Computed values

Compound & Space group & Case & Theory & Remark & Result \\
\hline
fragmentation pathway [HOF]⁺ → OH + [F]⁺ (gas phase) & - & - & ωB97M-V//ωB97X-D3(BJ) & not checked against measurements & dissociation energy at 0 K 6.95 eV \\
wurtzite aluminum nitride & P6$_3$mc & C at the N position (C$_\text{N}$), spin state with total moment 0 μB for defect charge +5 and 1 μB for defect charge +4, metastable form of the defect at charge +4 & HSE06 & it has rearranged away from the named sites; an unsure charge correction & configuration coordinate displacement ΔQ for the +5/+4 transition 2.29 amu^½ Å; ΔR$_{max}$ between charge states +5 and +4 0.26 Å \\
amorphous form of Ga$_2$O$_3$ & - & Ga atom (bonded to 5 O; to 4 O without the defect; 2.76 Å from the defect) at interstitial H (charge -1; as a hydroxyl; nearest metals Ga at 2.6 Å, Ga at 2.6 Å, Ga at 2.8 Å, Ga at 2.8 Å and Ga at 2.9 Å) & r²SCAN & not checked against measurements; a learned potential made the glass; metals trap two of the electrons, and in HSE06 such forms are almost never as stable as charge +1; without the cell's charged background, about 0.2 eV higher per unit of positive charge; with the core hole its sign may differ & initial-state contribution to the Ga 1s binding energy shift from the average over Ga atoms in the defect-free film 0.01 eV; initial-state chemical shift of the Ga 1s XPS binding energy from the same atom's defect-free value -0.30 eV \\
adsorbate-free Ru (0001) facet & - & O atom (bonded to C, and to Ru of the surface) of intact adsorbed EtCOOH, adsorption density 0.99 nm⁻² & RPBE ΔSCF on r²SCAN+rVV10 geometries & its lab check passed, but had no case like this & O 1s XPS peak position on a Fermi-referenced binding-energy scale calibrated with one measured line 532.17 eV \\
NH$_2$* on Pt(111) & - & slab area 1.29 × 10⁻¹⁴ cm² per cell & r²SCAN+rVV10//rev-vdW-DF2 & the surface itself rearranges; at best metastable in rev-vdW-DF2 & mean reaction energy per adsorbate for forming the adlayer from NH$_3$(g) and H$_2$(g), at 14.0 nm⁻² 0.59 eV \\
strontium–cesium neutral-atom pair in isolation & - & lowest potential curve found, separated-atom asymptote set to zero & scalar-relativistic r²SCAN & not checked against measurements & interaction energy at a separation of 1.4 Å 70.94 eV; interaction energy at a separation of 1.5 Å 51.68 eV; interaction energy at a separation of 1.6 Å 37.70 eV; interaction energy at a separation of 1.8 Å 20.47 eV; interaction energy at a separation of 2 Å 11.46 eV; interaction energy at a separation of 2.2 Å 6.538 eV \\
the reaction CO* → C* + O* on Si-terminated NbSi2(10-12) & - & - & rev-vdW-DF2 & - & breaking C-O bond distance at the TS 1.76 Å; ν$_{imag}$ of the transition state (magnitude, slab frozen) 442 cm⁻¹; transition-state net Bader charge of the adsorbate -2.36 e; ΔE$_{ZPE}$‡ for the forward reaction -0.06 eV \\
the gas-phase reaction Mo((CH3)3CN)2(N(CH3)2)2 → Mo((CH3)3CN)2(N(CH3)2) + N(CH3)2 & - & - & ωB97M-V//PBE0-D3(BJ) & not checked against measurements & ΔH$_r$(T = 298 K) 300.7 kJ/mol \\